Computed values

Compound  Space group  Case  Method  V Bader charge q (ground state) [e]
4H-SiC  P6<sub>3</sub>mc  complex of vanadium at the Si position and C on the Si site, 4H polytype, charge +1, on the Si site with 4 C at 1.88 to 1.89 Å and the Si site with 4 C at 1.89 to 1.90 Å, atom: V with 4 C at 1.91 to 1.97 Å, part of the defect  r²SCAN  1.61